Computed values

wurtzite gallium nitride (space group #186), F_N–V_Ga complex, M_tot = 1 μ_B at q = +2, M_tot = 2 μ_B at q = +1
functional: HSE06 hybrid DFT
remark: the spin is unsure; may be a broken-symmetry spin state; such values missed their lab check
emission bandwidth at 0 K for electron capture by a center of charge +2: 0.31 eV

zinc-blende SiGe (space group F-43m), vacancy of Si next to interstitial H, an ordered alloy, charge -3
functional: r2SCAN meta-GGA
remark: leaves out electrons in basins with no nucleus
4-atom average of the Si net atomic charge (Bader) at 3.9 Å from the defect center: 0.32 e
net Bader charge of one silicon atom located 4.2 Å from the centre of the defect: 0.32 e
2-atom average of the Si net atomic charge (Bader) at 4.3 Å from the defect center: 0.32 e